Simulation summary

## tetragonal (P42/nmc) HfO2 with In on 3.12% of the cation sites and Ta on 3.12% of the cation sites, stress-free, one quasi-random Hf30InTaO64 cell
r2SCAN+rVV10 results
effective coordination number of O: 3.2
mean bond length of O: 2.128 Å

## bare RuAl(110), surface Al atom (bonded to 6 Ru and 4 Al, and to Ga of the adsorbate; 0.1 Å below the adsorbate-free surface's top heavy atom) beside intact adsorbed GaMe3, coverage 1.00 per nm²
PBEsol ΔSCF on r2SCAN+rVV10 geometries results
remark: its lab check passed, but had no case like this; its calibration, in a metal, may not carry over; at best metastable, as a reacted form is lower
core-level Al 2p3/2 binding energy (from the Fermi level, calibrated to one measured line): 71.87 eV

## H2S adsorbed on bare amorphous Al2O3, coverage 0.90 per nm², reacted: split into SH (on Al) and H (on O), 1 S-H bond opened
RPBE-D3//r2SCAN+rVV10 results
remark: not checked against measurements; one small patch, and a learned potential made the glass; other products may be lower
reactive adsorption energy from the gas (negative if exothermic): -1.60 eV

## aqueous cleavage of the Si-O bond of Si(CH3)3-OSi(OH)3 (a cluster model of a silylated oxide or low-k film) by HO2⁻ (keeping its O-O bond), 3 additional explicit water molecules, 1 M etchant, associative mechanism
ωB97M-V/SMD//B3LYP-D4 results
remark: this method missed its lab check
Gibbs energy of the reactant complex relative to the separated reactants (25 °C): -14.6 kJ/mol
Gibbs energy of the intermediate relative to the separated reactants (adduct, 25 °C): 47.6 kJ/mol
Gibbs energy of the second transition state relative to the separated reactants (Si-O breaks, 25 °C): 59.0 kJ/mol
Gibbs energy of the product complex relative to the separated reactants (25 °C): 5.4 kJ/mol

## substrate-free (-201) film of beta-Ga2O3 (C2/m) made up of 6 cationic layers, Miller indices referred to a 12.2 × 3.0 × 5.8 Å cell, under +2% biaxial strain, clean surfaces
r2SCAN+rVV10 results
remark: not checked against measurements
mean cation Bader charge in cation layer 1 (counted from the surface, mean of both faces): 1.93 e
mean cation Bader charge in cation layer 2 (counted from the surface, mean of both faces): 1.93 e
mean cation Bader charge in cation layer 3 (counted from the surface, mean of both faces): 1.94 e

## polar orthorhombic (Pca21) HfO2 with Lu on 3.12% of the cation sites and Ta on 3.12% of the cation sites, stress-free, one quasi-random Hf30LuTaO64 cell, uniform polarization reversal with the polar and spacer layers swapping roles
LDA results
remark: not checked against measurements; another path to the same state is lower
switching barrier: 130.0 meV per formula unit

## CH3C(N)(O)N adsorbed on the Cu(111) surface
optB88-vdW//rev-vdW-DF2 results
remark: the same calculation in rev-vdW-DF2 missed its lab check
formation energy (against CH4(g), NH3(g), H2O(g) and H2(g)): 5.87 eV

## Lu-doped wurtzite Ga0.75Sc0.25N with Lu on 8.33% of cation sites, 0 GPa, Ga32Sc12Lu4N48 quasirandom supercell, single configuration
r2SCAN+rVV10 results
remark: not checked against measurements
electromechanical coupling kt²: 11.7 %

## bare Mo(110), C atom (in C6H6N; bonded to N and 2 C, and to Mo of the surface) of the adsorbed product of the step aniline → NHPh* + H* (aniline dissociates at a bond to H), coverage 0.89 per nm²
PBEsol ΔSCF on r2SCAN+rVV10 geometries results
remark: its lab check passed, but had no case like this; the product may have lower forms
core-level C 1s binding energy (from the Fermi level, calibrated to one measured line): 285.32 eV

## gallium mononitride, chromium substitutional on gallium, spin magnetic moments of 3 and 4 μB in charge states 0 and -1, respectively
HISS results
remark: such values missed their lab check
relaxation energy (charge 0, from the geometry of charge -1): 0.82 eV
Huang Rhys factor (charge 0, from the geometry of charge -1): 13
effective phonon energy (charge 0, along the 0/-1 configuration coordinate): 61 meV
relaxation energy (charge -1, from the geometry of charge 0): 0.81 eV
Huang Rhys factor (charge -1, from the geometry of charge 0): 13
effective phonon energy (charge -1, along the 0/-1 configuration coordinate): 56 meV

## aluminium nitride, nitrogen self-interstitial neighboring a silicon substitutional on aluminum, most favourable atomic arrangement for each defect charge
DD-r2SCAN results
remark: not checked against measurements
relaxation volume (charge 0): 6.8 Å³
slope of the formation energy with tensile biaxial strain in the (001) plane (charge 0): -197 meV/%
slope of the formation energy with tensile strain under uniaxial stress along [100] (charge 0, minimum over orientations): -121 meV/%
slope of the formation energy with tensile strain under uniaxial stress along [100] (charge 0, maximum over orientations): 31 meV/%

## hexagonal titanium (space group P6_3/mmc), O_i diffusion, at the top of the highest barrier on the 3D diffusion pathway, 4 Ti neighboring O
r2SCAN results
vibrational energy ħω of O in the fixed host (lower of two modes across the path): 60 meV
vibrational energy ħω of O in the fixed host (higher of two modes across the path): 75 meV

## thermal ALD of Rh on Rh(111) from Rh(acac)(cod), then CH3CH2OH, doses: 10 Pa for 2 s then 100 Pa for 10 s, with 5 s purges, acac: acetylacetonate, cod: 1,5-cyclooctadiene
a mean-field microkinetic model on optB88-vdW//rev-vdW-DF2 (worse than guessing on published processes) results
remark: this model missed its lab check; the model has no sink for the precursor's carbon, so any that stays limits growth; no growth of Rh, with solid C favoured; that may be false, as this functional puts deposition too far uphill
net Rh growth per cycle (200 °C): 0.00 atoms/nm²
net Rh growth per cycle (300 °C): 0.00 atoms/nm²
net Rh growth per cycle (400 °C): 0.00 atoms/nm²

## interstitial O in a-InGaZnO4 at a reduced density of 5.24 g/cm³, site hosting a peroxide (O₂²⁻) unit at defect charge 0, one O lying 2.18 and 2.21 Å from two In, the other 1.96 Å from Ga and 2.22 Å from In, electron chemical potential at the CBM, ½O2 reference state
HSE06 (relaxed in HSE06) results
remark: a learned potential made the glass; not checked against measurements, and a related check on crystals missed; one site in one model; a lower form of another sort isn't counted
formation energy (charge -1): -0.26 eV

## MoFCl5 → MoFCl4 + Cl (gas phase)
ωB97M-V//ωB97X-D3(BJ) results
remark: not checked against measurements; far from the other functionals
bond dissociation energy at 0 K: 0.98 eV

## an extra Li atom in amorphous GeO2, Fermi level at mid-gap
HSE06 on r2SCAN geometries results
remark: not checked against measurements; a learned potential made the glass
most stable charge state: 1 e